Relaxed structures from a DFT study of Zr on Ga's site in GaAs (F-43m)

They can include metastable forms and reference structures, such as a clean host or a free molecule. Learned potentials proposed many of the starting structures, and made any amorphous part.

A periodic cell (As108Ga107Zr, net moment 1 μB), relaxed in HSE06:
216
Lattice="0 0 -17.0037 17.0042 0 0 0 -17.0043 0" pbc="T T T"
Ga 2.881 -14.133 -16.998
Ga 11.318 -11.318 -17.001
Ga 5.688 -5.688 -17.001
Ga 14.123 -2.871 -16.999
Zr 0.008 -0.002 -17.002
As 7.089 -15.586 -15.586
As 12.741 -15.583 -15.584
As 15.583 -12.754 -15.591
As 4.285 -12.724 -15.582
As 9.915 -12.748 -15.585
As 1.417 -9.919 -15.587
As 7.092 -9.91 -15.582
As 12.752 -9.917 -15.586
As 4.252 -7.086 -15.586
As 9.912 -7.094 -15.583
As 15.587 -7.085 -15.587
As 7.089 -4.255 -15.585
As 12.719 -4.279 -15.582
As 1.42 -4.249 -15.591
As 4.262 -1.42 -15.584
As 9.915 -1.418 -15.586
As 1.52 -15.504 -15.501
As 15.484 -1.495 -15.508
Ga 5.68 -14.167 -14.166
Ga 11.33 -14.167 -14.167
Ga 2.837 -11.332 -14.17
Ga 8.503 -11.333 -14.166
Ga 14.171 -11.336 -14.17
Ga 0 -8.502 -14.169
Ga 5.667 -8.501 -14.167
Ga 11.338 -8.503 -14.167
Ga 2.834 -5.668 -14.17
Ga 8.501 -5.672 -14.166
Ga 14.168 -5.671 -14.17
Ga 5.674 -2.837 -14.167
Ga 11.324 -2.838 -14.166
Ga 8.502 0 -14.166
Ga 2.884 -16.998 -14.13
Ga 17 -14.144 -14.144
Ga 0.002 -2.858 -14.146
Ga 14.123 -0.005 -14.133
As 15.584 -15.591 -12.754
As 12.753 -12.752 -12.753
As 4.251 -9.917 -12.75
As 9.921 -9.918 -12.75
As 15.586 -9.918 -12.752
As 1.418 -7.085 -12.753
As 7.083 -7.086 -12.75
As 12.753 -7.086 -12.751
As 4.251 -4.251 -12.753
As 1.42 -1.413 -12.755
As 4.287 -15.582 -12.723
As 9.915 -15.585 -12.748
As 1.42 -12.737 -12.737
As 7.089 -12.748 -12.748
As 9.915 -4.256 -12.748
As 15.585 -4.266 -12.738
As 7.089 -1.419 -12.749
As 12.719 -1.422 -12.725
Ga 11.318 -17.002 -11.318
Ga 2.837 -14.171 -11.332
Ga 8.503 -14.167 -11.332
Ga 14.171 -14.171 -11.336
Ga -0.001 -11.326 -11.326
Ga 5.668 -11.334 -11.334
Ga 11.337 -11.336 -11.335
Ga 2.835 -8.501 -11.335
Ga 8.502 -8.502 -11.335
Ga 14.17 -8.503 -11.335
Ga 0.001 -5.678 -11.326
Ga 5.667 -5.669 -11.335
Ga 11.337 -5.67 -11.334
Ga 2.834 -2.834 -11.336
Ga 8.501 -2.838 -11.332
Ga 14.168 -2.833 -11.333
Ga 0 0 -11.336
Ga 5.688 -0.003 -11.316
As 1.417 -15.587 -9.919
As 7.093 -15.583 -9.909
As 12.752 -15.586 -9.918
As 4.251 -12.75 -9.918
As 9.92 -12.75 -9.918
As 15.586 -12.752 -9.918
As 1.419 -9.914 -9.915
As 7.085 -9.918 -9.918
As 12.753 -9.918 -9.919
As 4.251 -7.085 -9.919
As 9.919 -7.086 -9.918
As 15.586 -7.089 -9.915
As 1.418 -4.251 -9.919
As 7.083 -4.254 -9.918
As 12.753 -4.253 -9.918
As 4.252 -1.418 -9.918
As 9.912 -1.421 -9.91
As 15.587 -1.416 -9.919
Ga 0 -14.169 -8.502
Ga 5.667 -14.168 -8.501
Ga 11.337 -14.168 -8.503
Ga 2.835 -11.336 -8.5
Ga 8.502 -11.335 -8.502
Ga 14.17 -11.335 -8.503
Ga 0 -8.502 -8.502
Ga 5.668 -8.502 -8.502
Ga 11.336 -8.502 -8.502
Ga 2.835 -5.669 -8.503
Ga 8.502 -5.669 -8.502
Ga 14.17 -5.669 -8.501
Ga 0 -2.835 -8.502
Ga 5.667 -2.837 -8.503
Ga 11.338 -2.837 -8.501
Ga 2.836 0 -8.502
Ga 8.503 0 -8.501
Ga 14.169 0 -8.502
As 4.252 -15.586 -7.086
As 9.912 -15.583 -7.094
As 15.587 -15.587 -7.085
As 1.417 -12.752 -7.086
As 7.083 -12.75 -7.086
As 12.753 -12.75 -7.087
As 4.251 -9.919 -7.085
As 9.919 -9.918 -7.086
As 15.586 -9.914 -7.09
As 1.419 -7.089 -7.09
As 7.085 -7.086 -7.086
As 12.753 -7.085 -7.086
As 4.251 -4.254 -7.087
As 9.921 -4.254 -7.086
As 15.586 -4.252 -7.086
As 1.417 -1.416 -7.086
As 7.092 -1.421 -7.094
As 12.752 -1.418 -7.087
Ga 5.687 -17.002 -5.686
Ga 2.833 -14.171 -5.667
Ga 8.502 -14.167 -5.672
Ga 14.168 -14.171 -5.671
Ga 0.001 -11.327 -5.678
Ga 5.667 -11.336 -5.668
Ga 11.337 -11.335 -5.67
Ga 2.835 -8.504 -5.668
Ga 8.502 -8.502 -5.669
Ga 14.17 -8.501 -5.669
Ga -0.001 -5.678 -5.678
Ga 5.668 -5.67 -5.67
Ga 11.338 -5.669 -5.669
Ga 2.837 -2.834 -5.672
Ga 8.503 -2.838 -5.672
Ga 14.171 -2.834 -5.668
Ga 0 0 -5.667
Ga 11.318 -0.002 -5.686
As 7.089 -15.585 -4.256
As 12.72 -15.581 -4.279
As 4.251 -12.753 -4.252
As 9.915 -12.748 -4.256
As 15.584 -12.737 -4.267
As 1.417 -9.918 -4.252
As 7.083 -9.918 -4.254
As 12.753 -9.917 -4.254
As 4.251 -7.086 -4.254
As 9.92 -7.086 -4.254
As 15.586 -7.086 -4.252
As 1.42 -4.267 -4.268
As 7.089 -4.256 -4.256
As 12.753 -4.251 -4.252
As 4.285 -1.422 -4.28
As 9.915 -1.419 -4.256
As 15.583 -1.413 -4.25
As 1.42 -15.59 -4.25
Ga 14.123 -16.999 -2.871
Ga 0.001 -14.146 -2.858
Ga 17 -2.86 -2.86
Ga 2.881 -0.006 -2.871
Ga 5.674 -14.167 -2.837
Ga 11.325 -14.167 -2.838
Ga 2.833 -11.337 -2.833
Ga 8.502 -11.332 -2.837
Ga 14.168 -11.333 -2.834
Ga 0 -8.502 -2.835
Ga 5.667 -8.503 -2.836
Ga 11.337 -8.501 -2.837
Ga 2.837 -5.672 -2.833
Ga 8.503 -5.672 -2.837
Ga 14.171 -5.668 -2.834
Ga 5.68 -2.838 -2.838
Ga 11.33 -2.837 -2.837
Ga 8.502 0 -2.837
As 15.486 -15.509 -1.496
As 1.52 -1.503 -1.501
As 4.262 -15.584 -1.421
As 9.916 -15.586 -1.418
As 1.42 -12.755 -1.414
As 7.089 -12.748 -1.42
As 12.72 -12.725 -1.423
As 4.252 -9.918 -1.418
As 9.912 -9.91 -1.421
As 15.587 -9.919 -1.417
As 1.417 -7.085 -1.417
As 7.093 -7.095 -1.421
As 12.752 -7.086 -1.419
As 4.287 -4.281 -1.422
As 9.915 -4.256 -1.42
As 15.584 -4.25 -1.414
As 7.089 -1.418 -1.418
As 12.741 -1.42 -1.421
Ga 8.502 -14.167 0
Ga 14.123 -14.134 -0.006
Ga 0 -11.337 0
Ga 5.687 -11.318 -0.002
Ga 2.836 -8.502 0
Ga 8.503 -8.503 0
Ga 14.169 -8.502 0
Ga 0 -5.668 0
Ga 11.318 -5.686 -0.003
Ga 2.883 -2.874 -0.006
Ga 8.502 -2.838 0
Ga 5.674 0 0
Ga 11.331 0 0

A periodic cell (As108Ga107Zr, charge +1), relaxed in HSE06:
216
Lattice="0 0 -17.0037 17.0042 0 0 0 -17.0043 0" pbc="T T T"
Ga 14.128 -14.128 -16.983
Ga 11.324 -11.324 -17
Ga 5.682 -5.682 -16.999
Ga 2.88 -2.88 -16.984
Zr 0.011 -0.01 -16.993
As 7.089 -15.586 -15.586
As 12.739 -15.584 -15.586
As 4.271 -12.733 -15.581
As 9.916 -12.75 -15.586
As 15.584 -12.739 -15.586
As 1.418 -9.915 -15.586
As 7.089 -9.914 -15.584
As 12.75 -9.915 -15.586
As 4.254 -7.088 -15.586
As 9.914 -7.089 -15.584
As 15.586 -7.089 -15.586
As 1.419 -4.263 -15.585
As 7.088 -4.254 -15.586
As 12.733 -4.271 -15.581
As 4.263 -1.419 -15.585
As 9.915 -1.418 -15.586
As 1.497 -15.503 -15.507
As 15.503 -1.496 -15.507
Ga 5.677 -14.17 -14.169
Ga 11.326 -14.163 -14.163
Ga 2.835 -11.327 -14.169
Ga 8.502 -11.334 -14.167
Ga 14.162 -11.326 -14.163
Ga 0 -8.502 -14.166
Ga 5.671 -8.502 -14.166
Ga 11.334 -8.502 -14.167
Ga 2.842 -5.677 -14.162
Ga 8.502 -5.671 -14.166
Ga 14.17 -5.677 -14.169
Ga 5.678 -2.842 -14.162
Ga 11.327 -2.835 -14.169
Ga 8.502 0 -14.166
Ga 14.124 -16.98 -14.124
Ga 16.98 -14.123 -14.124
Ga 0.02 -2.88 -14.124
Ga 2.88 -0.02 -14.125
As 9.916 -15.586 -12.75
As 7.086 -12.751 -12.751
As 12.751 -12.751 -12.751
As 4.253 -9.918 -12.751
As 9.918 -9.918 -12.751
As 15.586 -9.916 -12.75
As 1.418 -7.088 -12.75
As 7.086 -7.086 -12.751
As 12.751 -7.086 -12.751
As 4.253 -4.253 -12.751
As 9.918 -4.253 -12.751
As 7.088 -1.418 -12.75
As 4.271 -15.581 -12.733
As 15.585 -15.585 -12.739
As 1.423 -12.733 -12.733
As 15.581 -4.271 -12.733
As 1.419 -1.419 -12.741
As 12.733 -1.423 -12.733
Ga 11.323 -17 -11.323
Ga 2.835 -14.17 -11.327
Ga 8.502 -14.168 -11.333
Ga 14.163 -14.163 -11.326
Ga 5.67 -11.335 -11.334
Ga 11.334 -11.334 -11.333
Ga 17 -11.323 -11.323
Ga 2.838 -8.502 -11.333
Ga 8.502 -8.502 -11.334
Ga 14.168 -8.502 -11.333
Ga 0.005 -5.682 -11.322
Ga 5.671 -5.671 -11.333
Ga 11.335 -5.67 -11.334
Ga 2.842 -2.842 -11.327
Ga 8.502 -2.838 -11.333
Ga 14.17 -2.835 -11.327
Ga 0.001 0 -11.323
Ga 5.682 -0.005 -11.322
As 1.418 -15.586 -9.915
As 7.09 -15.585 -9.914
As 12.75 -15.586 -9.916
As 4.253 -12.751 -9.918
As 9.918 -12.751 -9.919
As 15.586 -12.75 -9.916
As 1.42 -9.914 -9.915
As 7.085 -9.919 -9.919
As 12.751 -9.918 -9.919
As 4.253 -7.086 -9.919
As 9.919 -7.085 -9.919
As 15.585 -7.09 -9.914
As 1.418 -4.254 -9.916
As 7.086 -4.253 -9.919
As 12.751 -4.253 -9.918
As 4.254 -1.418 -9.916
As 9.914 -1.42 -9.915
As 15.586 -1.418 -9.915
Ga 0 -14.167 -8.502
Ga 5.671 -14.168 -8.502
Ga 11.334 -14.167 -8.501
Ga 2.837 -11.334 -8.502
Ga 8.502 -11.335 -8.502
Ga 14.167 -11.334 -8.501
Ga 0 -8.503 -8.501
Ga 5.67 -8.502 -8.502
Ga 11.335 -8.502 -8.502
Ga 2.838 -5.671 -8.502
Ga 8.502 -5.67 -8.502
Ga 14.168 -5.671 -8.502
Ga 0 -2.838 -8.502
Ga 5.671 -2.838 -8.502
Ga 11.334 -2.837 -8.502
Ga 2.838 0 -8.502
Ga 8.503 0 -8.501
Ga 14.167 0 -8.502
As 4.254 -15.586 -7.088
As 9.915 -15.585 -7.089
As 15.586 -15.586 -7.089
As 7.086 -12.751 -7.086
As 12.751 -12.751 -7.087
As 1.418 -12.75 -7.089
As 4.253 -9.918 -7.086
As 9.918 -9.918 -7.086
As 15.585 -9.915 -7.089
As 1.42 -7.089 -7.09
As 7.085 -7.085 -7.086
As 12.751 -7.086 -7.086
As 4.253 -4.253 -7.086
As 9.918 -4.253 -7.086
As 15.586 -4.254 -7.088
As 1.418 -1.418 -7.089
As 7.089 -1.42 -7.09
As 12.75 -1.418 -7.089
Ga 5.682 -17 -5.681
Ga 2.841 -14.162 -5.678
Ga 8.503 -14.167 -5.671
Ga 14.169 -14.169 -5.676
Ga 0.004 -11.324 -5.68
Ga 5.671 -11.334 -5.67
Ga 11.335 -11.335 -5.669
Ga 2.837 -8.502 -5.67
Ga 8.502 -8.502 -5.67
Ga 14.167 -8.503 -5.671
Ga 5.67 -5.67 -5.669
Ga 11.334 -5.671 -5.67
Ga 17 -5.681 -5.681
Ga 2.835 -2.835 -5.677
Ga 8.502 -2.837 -5.67
Ga 14.163 -2.841 -5.678
Ga 0 0 -5.68
Ga 11.325 -0.004 -5.68
As 1.418 -15.584 -4.265
As 7.088 -15.586 -4.255
As 12.735 -15.581 -4.269
As 4.253 -12.751 -4.254
As 9.918 -12.751 -4.254
As 15.581 -12.735 -4.269
As 1.418 -9.915 -4.255
As 7.086 -9.918 -4.253
As 12.751 -9.918 -4.254
As 4.253 -7.086 -4.253
As 9.918 -7.086 -4.253
As 15.586 -7.088 -4.255
As 1.423 -4.271 -4.271
As 7.086 -4.253 -4.253
As 12.751 -4.253 -4.254
As 4.271 -1.423 -4.271
As 9.916 -1.417 -4.254
As 15.584 -1.418 -4.265
Ga 2.88 -16.981 -2.881
Ga 0.021 -14.128 -2.877
Ga 16.98 -2.88 -2.881
Ga 14.128 -0.021 -2.877
Ga 5.678 -14.163 -2.842
Ga 11.328 -14.169 -2.835
Ga 2.841 -11.326 -2.842
Ga 8.503 -11.334 -2.837
Ga 14.169 -11.328 -2.835
Ga 0 -8.502 -2.838
Ga 5.671 -8.502 -2.837
Ga 11.333 -8.503 -2.837
Ga 2.835 -5.677 -2.835
Ga 8.502 -5.671 -2.837
Ga 14.163 -5.678 -2.842
Ga 5.677 -2.835 -2.835
Ga 11.326 -2.841 -2.842
Ga 8.502 0 -2.837
As 15.519 -15.519 -1.486
As 1.497 -1.497 -1.502
As 4.265 -15.585 -1.419
As 9.915 -15.586 -1.418
As 1.418 -12.739 -1.42
As 7.088 -12.75 -1.419
As 12.735 -12.735 -1.424
As 4.254 -9.916 -1.419
As 9.915 -9.915 -1.42
As 15.586 -9.915 -1.418
As 1.418 -7.089 -1.418
As 7.09 -7.09 -1.419
As 12.75 -7.088 -1.419
As 4.271 -4.271 -1.423
As 9.916 -4.254 -1.418
As 15.585 -4.265 -1.419
As 7.089 -1.418 -1.418
As 12.739 -1.418 -1.42
Ga 8.502 -14.167 0
Ga 2.88 -14.124 -0.024
Ga 0 -11.324 0
Ga 5.682 -11.323 -0.005
Ga 2.838 -8.502 0
Ga 8.503 -8.503 0
Ga 14.167 -8.502 0
Ga 0.001 -5.681 0
Ga 11.323 -5.681 -0.004
Ga 14.124 -2.88 -0.024
Ga 8.502 -2.838 0
Ga 5.681 0 0
Ga 11.324 0 0
